| compound | space group | case | method | remark | result |
|---|---|---|---|---|---|
| monoclinic Pt3Ni2 | C2/m, No. 12 | constrained to the Rh3Ni2 lattice | PBEsol+DMFT | - | largest persistent d-electron local moment in the paramagnet 0.263 Bohr magnetons; largest instantaneous d-shell moment m_inst 1.042 Bohr magnetons; mass enhancement m*/m 1.446 |
| tetragonal ordered W1.5Mo1.5Pt | P-4m2, No. 115 | - | PET-OMat-S (machine-learned potential) | without LO-TO splitting | ω_max(Γ) 209 1/cm |
| orthorhombic Rb2K3NaO2Te | Pmm2, No. 25 | - | r²SCAN | - | computed band gap 0.86 eV |
| NbGe2 | Fddd | - | GGA-PBEsol | - | bulk modulus K 153 GPa |